DFT results

the dissociation of adsorbed Si3H8 into adsorbed SiH3SiH2 and SiH3 on Si-terminated Mo3Si(110) with 5.9 preadsorbed I atoms per nm² (1.35 nm² surface supercell) was studied in harmonic transition-state theory on optB88-vdW//rev-vdW-DF2 (remark: the same calculation in rev-vdW-DF2 missed its lab check on clean surfaces' barriers; the layer rearranges into a higher form than its reference, and a lower one may exist; no saddle, and the path may rise further), where its log10 of the reaction probability per collision from the gas (300 °C, if the layer doesn't block it) equals -17.7.

the reaction Al(N(CH3)2)3* → Al(N(CH3)2)2* + N(CH3)2* on Al-terminated RuAl(100) precovered with 1.9 Me-amd per nm² (1.61 nm² cell, Me-amd: N,N'-dimethylacetamidinate) was studied in harmonic transition-state theory on RPBE//rev-vdW-DF2 (remark: may be too fast, as any rise to the separated fragments isn't counted), where its log10 of the reaction probability per collision from the gas (300 °C, if the layer doesn't block it) equals -15.3.

CH3CH(CH3)OH* → CH3C(CH3)OH* + H* on Ru(0001) precovered with 9.8 CO/nm² (1.02 nm² surface supercell) was studied in harmonic transition-state theory on optB88-vdW//rev-vdW-DF2 (remark: the same calculation in rev-vdW-DF2 missed its lab check on clean surfaces' barriers; the barrier may be too high, as the path starts above the reactants' lowest state; the barrier may be too low, as DFT didn't follow the whole path; any barrier to entering the layer is left out; may be too fast, as any rise to the separated fragments isn't counted), where its log10 of the reaction probability per collision from the gas (300 °C, if the layer doesn't block it) equals -4.4.

the reaction Ir(MeCp)(cod)* → Ir(cyclo[C(CH2)CHCHCHCH])(cod)* + H* on Ir(111) precovered with 7.4 O per nm² (1.61 nm² cell, cod: 1,5-cyclooctadiene) was studied in harmonic transition-state theory on r2SCAN+rVV10//rev-vdW-DF2 (remark: the same calculation in rev-vdW-DF2 missed its lab check on clean surfaces' barriers; any barrier to entering the layer is left out; may be too fast, as any rise to the separated fragments isn't counted), where its log10 of the reaction probability per collision from the gas (300 °C, if the layer doesn't block it) equals -0.1.

the reaction MoH2Cp2* → MoH2(cyclo[CCHCHCHCH])(Cp)* + H* on Mo(110) precovered with 11.4 O per nm² (1.75 nm² surface supercell) was studied in harmonic transition-state theory on RPBE//rev-vdW-DF2 (remark: the layer has a lower arrangement that the search missed; the barrier may be far too high, as the path may not begin at the reactant's lowest pose; may be too fast, as any rise to the separated fragments isn't counted), where its log10 of the reaction probability per collision from the gas (300 °C, if the layer doesn't block it) equals -14.1.

the reaction AlI3* → AlI2* + I* on Al-terminated γ-TiAl(110) precovered with 8.8 CH3 per nm² (1.37 nm² surface supercell) was studied in harmonic transition-state theory on RPBE//rev-vdW-DF2 (remark: the layer has a lower arrangement that the search missed; the barrier may be too high, as the path starts above the reactants' lowest state; the saddle has no imaginary mode on a rigid slab; the surface itself rearranges; the search may have missed a lower arrangement of the layer; may include a further rebuilding of the surface; the layer is metastable; may be too fast, as any rise to the separated fragments isn't counted), where its log10 of the reaction probability per collision from the gas (300 °C, if the layer doesn't block it) equals -28.4.

the decomposition of Ta(CH3)3Cl2* to Ta(CH3)3Cl* + Cl* over silicon-terminated TaSi2(10-12) with preadsorbed iodine (6.5 atoms/nm²) (1.53 nm² surface supercell) was studied in harmonic transition-state theory on optB88-vdW//rev-vdW-DF2 (remark: the same calculation in rev-vdW-DF2 missed its lab check on clean surfaces' barriers; the saddle has no imaginary mode on a rigid slab; the surface itself rearranges; the layer rearranges into a higher form than its reference, and a lower one may exist; the search may have missed a lower arrangement of the layer; the saddle is mainly another motion than the bond's breaking; may be too fast, as any rise to the separated fragments isn't counted), where its log10 of the reaction probability per collision from the gas (300 °C, if the layer doesn't block it) equals -17.9.

the reaction Rh(CH2CHCHCH2)(Cp)* → Rh(Cp)* + CH2CHCHCH2* on Rh(211) precovered with 1.7 (Cp) per nm² (1.78 nm² surface supercell) was studied in harmonic transition-state theory on RPBE//rev-vdW-DF2 (remark: the layer rearranges into a higher form than its reference, and a lower one may exist; the search may have missed a lower arrangement of the layer; may be too fast, as any rise to the separated fragments isn't counted), where its log10 of the reaction probability per collision from the gas (300 °C, if the layer doesn't block it) equals -13.2.

Within harmonic transition-state theory on optB88-vdW//rev-vdW-DF2, the reaction Cu(P(CH3)3)(Cp)* → Cu(Cp)* + P(CH3)3* on Al-terminated θ-CuAl2(001) precovered with 2.7 CH3CH(CH2)CH3 per nm² (1.83 nm² surface supercell) (remark: the same calculation in rev-vdW-DF2 missed its lab check on clean surfaces' barriers; the surface itself rearranges; the layer rearranges into a higher form than its reference, and a lower one may exist; the search may have missed a lower arrangement of the layer; may be too fast, as any rise to the separated fragments isn't counted) is found to have a log10 of the reaction probability per collision from the gas (300 °C, if the layer doesn't block it) of 0.0.

Within harmonic transition-state theory on RPBE//rev-vdW-DF2, the surface reaction SiH2Cl2* → SiH2Cl* + Cl* on the (110) face of CsCl-type RuSi with mixed Ru–Si termination and 16.5 preadsorbed Ru per nm² (0.97 nm² surface supercell) (remark: the surface itself rearranges; the program warned about an electronic state; a lower path, on which other bonds change too, may exist; the path may rise further; only an estimate, as no saddle converged) is found to have a log10 of the reaction probability per collision from the gas (300 °C) of -5.9.

the reaction SiH3Cl* → SiH3* + Cl* on Ni-terminated δ-Ni2Si(100) (axes b < a < c) precovered with 2.9 PF3 per nm² (1.05 nm² cell) was studied in harmonic transition-state theory on rev-vdW-DF2 (remark: this method missed its lab check on clean surfaces' barriers; the barrier may be too high, as the path starts above the reactants' lowest state; the layer rearranges into a higher form than its reference, and a lower one may exist), where its log10 of the reaction probability per collision from the gas (300 °C, if the layer doesn't block it) equals 0.0.

Within harmonic transition-state theory on optB88-vdW//rev-vdW-DF2, surface reaction SiH3N(CH3)2* → N(CH3)2* + SiH3* over Si-terminated C54-phase TiSi2(111) pre-covered by 1.7 adsorbed C6H6 per square nanometre (1.82 nm² surface supercell) (remark: the same calculation in rev-vdW-DF2 missed its lab check on clean surfaces' barriers; the barrier may be too high, as the path starts above the reactants' lowest state; any barrier to entering the layer is left out; may be too fast, as any rise to the separated fragments isn't counted) is found to have a log10 of the reaction probability per collision from the gas (300 °C, if the layer doesn't block it) of -0.1.

the reaction Si2Cl6* → SiCl2SiCl3* + Cl* on Si-terminated tetragonal MoSi2(112) precovered with 3.0 (Cp) per nm² (1.65 nm² surface supercell) was studied in harmonic transition-state theory on RPBE//rev-vdW-DF2 (remark: the layer rearranges into a higher form than its reference, and a lower one may exist; the search may have missed a lower arrangement of the layer; may be too fast, as any rise to the separated fragments isn't counted), where its log10 of the reaction probability per collision from the gas (300 °C, if the layer doesn't block it) equals -21.7.

cleavage of WO2Cl2* into WO2Cl* + Cl* on a tetragonal WSi2(112) slab terminated by Si and pre-covered by 4.0 N(CH3)2 per nm² (1.24 nm² surface supercell) was studied in harmonic transition-state theory on rev-vdW-DF2 (remark: this method missed its lab check on clean surfaces' barriers; the saddle has no imaginary mode on a rigid slab; the surface itself rearranges; the layer rearranges into a higher form than its reference, and a lower one may exist; any barrier to entering the layer is left out; may be too fast, as any rise to the separated fragments isn't counted), where its log10 of the reaction probability per collision from the gas (300 °C, if the layer doesn't block it) equals -0.6.

the reaction Co(CH2CHCH2)(CO)3* → Co(CH2CHCH2)(CO)2* + CO* on Co/Si-terminated CoSi(100) precovered with 20.5 Co per nm² (1.56 nm² cell) was studied in harmonic transition-state theory on rev-vdW-DF2 (remark: this method missed its lab check on clean surfaces' barriers; the barrier may be far too high, as the top wasn't joined to the reactant; no saddle, as the path falls straight to the products; may be too fast, as any rise to the separated fragments isn't counted), where its log10 of the reaction probability per collision from the gas (300 °C) equals 0.0.

Within harmonic transition-state theory on r2SCAN+rVV10//rev-vdW-DF2, the reaction Ni(Me-amd)2* → Ni(CH3NC(CH3)NCH2)(Me-amd)* + H* on Ni/Si-terminated NiSi(111) precovered with 2.6 N(CH3)2 per nm² (1.54 nm² cell, Me-amd: N,N'-dimethylacetamidinate) (remark: the same calculation in rev-vdW-DF2 missed its lab check on clean surfaces' barriers; the surface itself rearranges; the layer rearranges into a higher form than its reference, and a lower one may exist; only an estimate, as no saddle converged; may be too fast, as any rise to the separated fragments isn't counted) is found to have a log10 of the reaction probability per collision from the gas (300 °C, if the layer doesn't block it) of 0.0.

the reaction AlH3(N(CH3)3)* → AlH2(N(CH3)3)* + H* on Al/Ni-terminated NiAl(110) precovered with 2.4 dmap per nm² (1.64 nm² cell, dmap: 1-dimethylamino-2-propoxide) was studied in harmonic transition-state theory on rev-vdW-DF2 (remark: this method missed its lab check on clean surfaces' barriers; the layer has a lower arrangement that the search missed; any barrier to entering the layer is left out; may be too fast, as any rise to the separated fragments isn't counted), where its log10 of the reaction probability per collision from the gas (300 °C, if the layer doesn't block it) equals 0.0.

Within harmonic transition-state theory on rev-vdW-DF2, SiH2Cl2* dissociation to SiHCl2* + H* on the (111) face of Si-terminated CoSi2 carrying 3.4 acetylacetonate per nm² (1.49 nm² cell, acac: acetylacetonate) (remark: this method missed its lab check on clean surfaces' barriers; the layer has a lower arrangement that the search missed; the surface itself rearranges; counts from the reactant's rearranged layer; the top may be too high, as its layer is in a higher form than the reactant's) is found to have a log10 of the reaction probability per collision from the gas (300 °C, if the layer doesn't block it) of -9.9.

Within harmonic transition-state theory on r2SCAN+rVV10//rev-vdW-DF2, the reaction NiCp(NO)* → Ni(cyclo[CCHCHCHCH])(NO)* + H* on Si-terminated NiSi2(111) precovered with 7.8 H per nm² (1.15 nm² surface supercell) (remark: the same calculation in rev-vdW-DF2 missed its lab check on clean surfaces' barriers; the surface itself rearranges; the layer rearranges into a higher form than its reference, and a lower one may exist; may be too fast, as any rise to the separated fragments isn't counted) is found to have a log10 of the reaction probability per collision from the gas (300 °C, if the layer doesn't block it) of -12.4.

Within harmonic transition-state theory on r2SCAN+rVV10//rev-vdW-DF2, the reaction Pt(CH2CHCH2)2* → Pt(CH2CHCH2)(CH2CHCH)* + H* on Si-terminated PtSi(011) (axes b < a < c) precovered with 5.7 I per nm² (1.58 nm² cell) (remark: the same calculation in rev-vdW-DF2 missed its lab check on clean surfaces' barriers; only an estimate, as no saddle converged; may be too fast, as any rise to the separated fragments isn't counted) is found to have a log10 of the reaction probability per collision from the gas (300 °C, if the layer doesn't block it) of -7.4.

the reaction Si3H8* → SiH3SiH2* + SiH3* on Si-terminated NbSi2(10-12) precovered with 3.9 N(CH3)2 per nm² (1.53 nm² cell) was studied in harmonic transition-state theory on RPBE//rev-vdW-DF2 (remark: the surface itself rearranges; the layer rearranges into a higher form than its reference, and a lower one may exist; any barrier to entering the layer is left out; only an estimate, as no saddle converged), where its log10 of the reaction probability per collision from the gas (300 °C, if the layer doesn't block it) equals -28.3.